HISS gives the (110) surface of BeO (F-43m) (8.1 Å film) an ionization energy of 9.12 eV.
r2SCAN predicts that the (0001) surface of Ba3RhC3N3 (P63/m) (11.5 Å film) has an ionization energy of 1.81 eV.
LDA gives the (1 0 0) facet of tetragonal ordered Cd0.4Hg0.4Zn0.2S (I-4m2) (8.1 Å thick) an ionization energy of 5.82 eV.
PBEsol predicts that the (1 0 0) facet of monoclinic ordered Rb0.5K0.5BiO2 (C2) (16.3 Å thick) has an ionization energy of 5.15 eV.
r2SCAN gives the (0 1 0) facet of monoclinic ordered Cs0.4Li0.6I (C2/m) (7.0 Å thick) an ionization energy of 5.55 eV.
BEEF-vdW predicts that the (100) surface of GeS2 (Fdd2) (11.9 Å film) (remark: doubtful: the cells may differ in a second way, such as a distortion that only some of them made, so their differences needn't come from the stated change) has an ionization energy of 6.50 eV.
PBEsol predicts that the (0 0 1) facet of foordite tin niobate (8.3 Å thick) has an ionization energy of 6.82 eV.
LDA gives an isolated sheet of RhSbS3 an ionization energy of 5.08 eV.
r2SCAN predicts that the (10-10) facet of hexagonal CsVI3 (P6_3/mmc) (20.7 Å thick) (remark: not the ground state) has an ionization energy of 3.91 eV.
PBEsol gives the (1 1 0) facet of monoclinic Sr2Mn2SnO8 (C2/m) (10.4 Å thick) an ionization energy of 4.14 eV.
vdW-DF-cx predicts that a (100) surface slab of Cs2MoOF5 (roughly 10 Å in thickness, a {110} face of the cubic parent, outermost fluorine substituted with bromine) has an ionization energy of 4.97 eV.
WC gives the (1 0 0) facet of monoclinic Cd6S5Te (C2) (18.9 Å thick) an ionization energy of 5.56 eV.
HSE06 predicts that the (0 1 0) facet of monoclinic ordered In0.25Ga0.25Al0.5N (C2/m) (7.5 Å thick) has an ionization energy of 4.86 eV.
WC gives the (0 1 0) facet of monoclinic SrSbO2Cl (P2_1/m) (12.5 Å thick) an ionization energy of 5.11 eV.
HSEsol predicts that an isolated sheet of monoclinic Hf2VS4Se2 (C2/m) (2-layer stack) has an ionization energy of 6.23 eV.
PBEsol+D3(BJ) predicts that the (11-20) facet of trigonal InGaAlAs3 (P3m1) (6.2 Å thick) has an ionization energy of 5.11 eV.